Calculated properties

r2SCAN predicts that N impurity at the Σ7 (21-30)[0001] symmetric tilt grain boundary in hexagonal close-packed Ru (lowest-energy interstitial site, one solute atom per 0.61 nm²) (remark: this method missed its lab check) has a segregation energy with respect to the interstitial solute in bulk Ru (negative if bound) of -1.74 eV.